When NaBrF2 [R-3m] (pressurized to 5 GPa) is calculated with GLLB-SC (remark: doubtful: the differences between the cells may be largely numerical noise or rounding), the direction-averaged hole mass mh (harmonic mean) is 1.230 m₀.